First-principles data

Calculations on an isolated slab with 5 metal-atom layers built from bulk P42/nmc HfO2 in the (101) orientation (indexing cell 3.6 Å × 3.6 Å × 5.2 Å, HF uptake of 1 per 45 Å² per side) with r2SCAN on r2SCAN+rVV10 geometries (remark: not checked against measurements; sensitive to the arrangement of H) yield an absolute difference in E_vac between the top and bottom surfaces of 0.00 eV.
With r2SCAN+rVV10, we obtain for an isolated slab with 6 metal-atom layers built from bulk P42/nmc ZrO2 in the (110) orientation (indexing cell 3.6 Å × 3.6 Å × 5.2 Å, O-to-NH substitution density of 2 per 26 Å² per side) (remark: not checked against measurements; it may have no barrier to the lower form; sensitive to the arrangement of H; only metastable) an absolute difference in E_vac between the top and bottom surfaces of 0.01 eV and an IP − IP_bare (each from the bulk valence band edge and averaged over both faces) of -1.90 eV.
With r2SCAN on r2SCAN+rVV10 geometries, we obtain for an isolated slab with 8 metal-atom layers built from bulk P21/c Hf0.5Zr0.5O2 in the (011) orientation (alternating Hf/Zr layers, NH substituted for O at 3 site(s) per 38 Å² cell on each side) (remark: not checked against measurements; sensitive to the arrangement of H) an absolute difference in E_vac between the top and bottom surfaces of 0.03 eV.
With r2SCAN on r2SCAN+rVV10 geometries, we obtain for an unsupported (001) thin film of I41/amd anatase TiO2 with a thickness of 6 metal-atom layers ((2×2) surface cell of 57 Å², 6 H2O adsorbed per side) (remark: not checked against measurements; some molecules are loosely bound and turn easily; sensitive to the arrangement of H) an absolute difference in E_vac between the top and bottom surfaces of 0.07 eV.